Simulation summary

- amorphous HfO₂ surface bearing 6.7 OH groups per nm², reaction O-Hf(C5H5)(NMe2)2* + H2O → O-Hf(C5H5)(NMe2)(OH)* + HNMe2 (co-reactant's ligand exchange; following O-H* + HfCp(NMe2)3 → O-Hf(C5H5)(NMe2)2* + HNMe2; the grafted Hf is bonded to one O and one OH of the surface), 1.19 nm² cell: rev-vdW-DF2//r2SCAN+rVV10 (remark: r2SCAN+rVV10 missed its lab check on barriers; a higher saddle may lie on the way; one patch of a glass that a learned potential made; the barrier may be largely the molecule's release from another site) ΔE‡ (from the adsorbed state) 0.67 eV, apparent activation energy (TS relative to the separated reactants) -0.09 eV, reverse reaction barrier relative to the adsorbed product state 1.45 eV